rev-vdW-DF2 gives atomic H adsorbed on Si-terminated Mo3Si(110) precovered with 14.8 Si per nm² (1.35 nm² cell) (remark: the surface itself rearranges; the layer has a lower arrangement that the search missed) a d_min(H–Si), adsorbate H to surface Si of 1.50 angstrom.